Calculations on an O atom (bonded to 1 In, 2 Ga and 1 Zn; 3.73 Å from the defect) at interstitial H (charge -1; as H on metal; nearest metals In at 1.8 Å, In at 2.8 Å, Zn at 3.1 Å, Ga at 3.1 Å and Zn at 3.3 Å) in a-InGaZnO₄ cooled at a rate of 270 × 10¹² K/s with DFT (r2SCAN) (remark: such values missed their lab check; a learned potential made the glass; usually not the lowest form at this charge) yield a ¹⁷O quadrupolar coupling constant C_Q of 3.34 MHz and an EFG asymmetry parameter η of 0.78.